{"formula": "Ba4PbF10", "sg": "No. 139", "xc": "DFT (r2SCAN)", "electron density of states mass [m_e]": 1.1, "effective density of conduction states at 300 K [per cm³]": 2.9e+19, "distance to the next conduction band [eV]": 1.55, "hole mass [m_e]": 5.6, "hole density of states mass [m_e]": 4.9, "effective density of valence states at 300 K [per cm³]": 2.7e+20}
{"formula": "ZrRhAu2", "sg": "I4/mmm", "xc": "DFT (r2SCAN)", "formation energy [eV/atom]": -0.63}
{"formula": "SrNi2Si2N", "sg": "No. 139", "xc": "DFT (r2SCAN)", "mean Bader charge (Sr) [e]": 1.45, "mean Bader charge (Ni) [e]": -0.51, "mean Bader charge (Si) [e]": 0.94, "mean Bader charge (N) [e]": -2.30}
{"formula": "Li3OsH7", "sg": "No. 8", "xc": "DFT (r2SCAN)", "formation energy [eV/atom]": -0.36}
{"formula": "RbAgFe2Br8", "sg": "No. 147", "xc": "r²SCAN+U+rVV10 shifted to the HSE06 gap", "refractive index at long wavelengths": 2.03, "electronic permittivity": 4.13, "refractive index at 589 nm": 2.27, "birefringence at long wavelengths": 0.027, "birefringence at 589 nm": 0.085, "onset of direct absorption at 1 per μm [eV]": 2.45}
{"formula": "TaNb2Ge6", "sg": "C222", "xc": "DFT (r2SCAN)", "mean interband ε2 from 800 to 2500 nm": 25}
{"formula": "RbCa2NpO6", "sg": "R3", "xc": "r²SCAN shifted to the HSE06 gap with spin–orbit coupling", "refractive index at long wavelengths": 1.92, "electronic permittivity": 3.68, "refractive index at 589 nm": 1.98, "birefringence at long wavelengths": 0.023, "birefringence at 589 nm": 0.027, "Abbe number": 18}
{"formula": "LaEuCoH6", "sg": "No. 216", "xc": "DFT (r2SCAN)", "permittivity at 633 nm (ε1)": 5.9, "permittivity at 633 nm (ε2)": 5.8}